Computed values

crystal  space group  system  functional  avg. 1NN radial relaxation around the defect (+ outward, − inward) [Å]  maximum displacement of a host atom from its unrelaxed position [Å]
zinc metasilicate  R32, No. 155  neutral vacancy on the silicon sublattice (VSi), supercell size: 40 atoms  DFT-PBEsol  0.218  0.305
CuAu-ordered InGaP$_{2}$  -  neutral vacancy on the indium sublattice (VIn), supercell size: 32 atoms  DFT-PBE  -0.223  0.287
In$_{5}$P$_{4}$As  Cm, No. 8  neutral vacancy on the indium sublattice (VIn) (site 5 of 5), supercell size: 30 atoms  DFT-PBEsol  -0.278  0.490
CrB-type nickel monoboride  -  neutral vacancy on the nickel sublattice (VNi), supercell size: 24 atoms  DFT-PBEsol  -0.010  0.083
InGaS2  R3m  neutral S vacancy (next to 3 In), 28-atom cell  PBE+D3(BJ)  -0.271  0.310
α-SnSe  Pnma  neutral Se vacancy, 32-atom cell  rVV10  -0.373  0.452
TaMoSe$_{3}$Te  P3m1, No. 156  neutral molybdenum on the tellurium site (MoTe), supercell size: 24 atoms  rev-vdW-DF2  -0.132  0.311
Al2SeS  P-6m2  neutral S vacancy, 32-atom cell  rev-vdW-DF2  -0.148  0.149
GeSb$_{2}$Se$_{4}$  R3m, No. 160  neutral vacancy on the selenium sublattice (VSe) (site 1 of 4), supercell size: 28 atoms  rVV10  0.200  0.411
GeSiC  P3m1, No. 156  neutral carbon on the germanium site (CGe) (next to 4 C), supercell size: 24 atoms  DFT-PBEsol  -0.374  0.395
RuRhCoAl$_{3}$  Amm2, No. 38  neutral vacancy on the aluminum sublattice (VAl) (next to 2 Co, 4 Rh and 2 Ru), supercell size: 24 atoms  DFT-PBEsol  -0.035  0.045
Li$_{2}$TiWO$_{6}$  R3, No. 146  neutral vacancy on the tungsten sublattice (VW), supercell size: 40 atoms  DFT-PBE  -0.262  1.670
HfSn$_{2}$GeO$_{8}$  Pm, No. 6  neutral vacancy on the tin sublattice (VSn) (site 1 of 2), supercell size: 24 atoms  DFT-PBE  0.106  0.290
SrTiO3  P63/mmc  neutral Ti vacancy (site 1 of 2), 30-atom cell  DFT-PBEsol  0.105  0.455
Ga$_{2}$AlPAs$_{2}$  P3m1, No. 156  neutral gallium on the arsenic site (GaAs) (next to 4 Ga), supercell size: 24 atoms  DFT-PBEsol  0.015  0.059
In2GaAlO6  R3  neutral Ga-on-In antisite (site 1 of 2), 40-atom cell  DFT-PBEsol  -0.111  0.163
B3P2As  I-4m2  neutral B vacancy (next to 4 P), 30-atom cell  DFT (r2SCAN)  0.042  0.060
Cs$_{2}$ClBr  P4/mmm, No. 123  neutral vacancy on the cesium sublattice (VCs), supercell size: 32 atoms  DFT (r2SCAN)  0.116  0.241
AlGaP$_{2}$  P-4m2, No. 115  neutral aluminum on the gallium site (AlGa), supercell size: 32 atoms  DFT-PBEsol  0.005  0.005
InGaMgO4  R3m  neutral In-on-Ga antisite, 28-atom cell  DFT (r2SCAN)  0.128  0.133
LaYP$_{2}$O$_{8}$  I-4m2, No. 119  neutral vacancy on the phosphorus sublattice (VP) (site 1 of 2), supercell size: 36 atoms  DFT (r2SCAN)  -0.291  1.512
Cd$_{3}$Zn$_{5}$S$_{4}$Se$_{4}$  P1, No. 1  neutral zinc on the cadmium site (ZnCd) (site 1 of 3), supercell size: 32 atoms  DFT-PBEsol  -0.140  0.161
ScInAl2N4  P2/m  neutral N vacancy (next to 3 Al, 2 In and 1 Sc), 32-atom cell  DFT-PBEsol  0.040  0.191
wurtzite GaN  P63mc  neutral N vacancy, under +2% of biaxial strain in the (0001) plane, 36-atom cell  DFT-PBEsol  -0.039  0.116
A15 Zr$_{3}$Sn  Pm-3n, No. 223  neutral tin on the zirconium site (SnZr), supercell size: 32 atoms  DFT (r2SCAN)  0.023  0.119
TaNbVN3  Amm2  neutral V-on-Ta antisite, 30-atom cell  DFT-PBE  -0.024  0.043
rutile-type silica  -  neutral vacancy on the oxygen sublattice (VO), supercell size: 24 atoms  DFT (r2SCAN)  -0.046  0.080
InAlP$_{2}$  P3m1, No. 156  neutral vacancy on the aluminum sublattice (VAl), supercell size: 36 atoms  DFT-PBEsol  -0.143  0.603
C40 molybdenum disilicide  -  neutral vacancy on the silicon sublattice (VSi), supercell size: 27 atoms  DFT-PBE  -0.047  0.185
InAlO$_{3}$  R32, No. 155  neutral aluminum on the indium site (AlIn), supercell size: 40 atoms  DFT (LDA)  -0.170  0.233
MgZnGe$_{2}$O$_{6}$  R3, No. 146  neutral germanium on the zinc site (GeZn), supercell size: 40 atoms  DFT-PBEsol  0.098  0.099
HfSnGe$_{2}$Si$_{2}$N$_{8}$  P1, No. 1  neutral vacancy on the germanium sublattice (VGe) (site 1 of 2), supercell size: 28 atoms  DFT (r2SCAN)  0.369  0.935